First-principles data

formula, system, theory, TS bond length of the new H-Ge bond [angstrom], TS bond length of the scissile Sb-H bond [angstrom], lower bound on the imaginary frequency of the transition state [cm-1]
"Ge-terminated Si(001)-2×1, otherwise clean", "reaction SbH* → Sb* + H* (decomposition of an adsorbed fragment; the group's H moves to a surface Ge atom that is bonded to its site) bridging neighbouring atoms of two dimers in one row (Ge and Ge), 2.36 nm² cell", r2SCAN+rVV10, 1.93, 1.92, 229